Calculated properties

* gaseous Ni(PF3)3, name: tris(trifluorophosphine)nickel: binary-encounter-Bethe (BEB) theory on Hartree-Fock orbitals with an ωB97M-V threshold (remark: not checked against measurements; its ionization threshold is unsure; Hartree-Fock's electronic state may differ from DFT's) ionization rate constant K_iz for Maxwellian electrons at T_e = 2 eV 2.2e-16 m³/s, ionization rate constant K_iz for Maxwellian electrons at T_e = 3 eV 1.6e-15 m³/s, ionization rate constant K_iz for Maxwellian electrons at T_e = 5 eV 1.1e-14 m³/s, ionization rate constant K_iz for Maxwellian electrons at T_e = 10 eV 7.2e-14 m³/s
* SiF3⁻ + Cl dissociation channel of electron attachment to an isolated SiF3Cl molecule: PBE0-D3(BJ)//ωB97X-D3(BJ) (remark: not checked against measurements) thermodynamic threshold energy at 0 K 2.62 eV
* the gas-phase reaction CF2O → CFO + F: a collision-limit estimate on r2SCAN-D4//PBE0-D3(BJ) with Lindemann falloff (remark: not checked against measurements) log10 of the upper limit to the rate constant in s⁻¹ at 300 °C in 100 Pa of N2 -32.7
* BaTiO3 perovskite, film orientation: (110), biaxial strain: 0%, space group: R3m, axes: pseudocubic with a ≤ b, single domain, fixed strain, 0 K: LDA (remark: the same calculation in r2SCAN+rVV10 missed its lab check; seems to include a switch that may be irreversible; the cell is polar, so this may be a frozen ferroelectric's response) large-signal out-of-plane permittivity over ±1 MV/cm 326, out-of-plane induced polarization at 1 MV/cm (stiffer sense) 5.00 μC/cm², out-of-plane W_st at 1 MV/cm (stiffer field polarity) 2.35 J/cm³